Computed values

Within M08-SO, ordered Zn0.75Cd0.25Se0.125Te0.875 in Pmm2, orthorhombic (remark: doubtful) is found to have an extinction coefficient at 589 nm of 0.000 and an extinction coefficient at 193 nm of 1.866. ordered Cd0.2Hg0.2Zn0.6Se in Cm, monoclinic was studied in r²SCAN (remark: doubtful), where its extinction coefficient at 589 nm equals 0.277. Within PBEsol, ordered VSe0.75S0.25 in Pm, monoclinic (remark: doubtful: two programs disagree under PBEsol) is found to have an extinction coefficient at 589 nm of 3.098. Within PBEsol, HfZrTiN2 in Cm (remark: doubtful: two programs disagree under PBEsol) is found to have an extinction coefficient at 589 nm of 2.833. PbZn3Se4 in Pm-3m, cubic was studied in PBEsol (remark: doubtful: two programs disagree under PBEsol), where its extinction coefficient at 589 nm equals 2.938. Within PBEsol, GaNb3C in Cmcm, orthorhombic (remark: doubtful: two programs disagree under PBEsol) is found to have an extinction coefficient at 589 nm of 2.887. FeGe2 in P42/mnm was studied in PBEsol (remark: doubtful), where its extinction coefficient at 589 nm equals 1.346. Within HSE06, RhPS in P213 (remark: doubtful: two programs disagree under PBEsol) is found to have an extinction coefficient at 589 nm of 0.000.